First-principles data

[HISS] RhCo2Pt (space group I-4m2), (100) surface, 7.4 Å film: density of states within about 0.2 eV of the Fermi level = 0.201 states/eV per atom, spin polarisation near the Fermi level = -9.26 %, largest spin moment on one atom = 2.577 μB